{"compound": "InSbSeTe2", "space_group": "R3m", "system": "sheet, 2 layers thick", "method": "revPBE+D3", "remark": "doubtful", "ionization energy [eV]": 5.2}
{"compound": "Cs2AgBiI4Br2", "space_group": "I4/mmm", "method": "DFT-PBEsol", "direction-averaged optical dielectric constant": 6.724, "orientationally averaged refractive index in the long-wavelength limit": 2.593}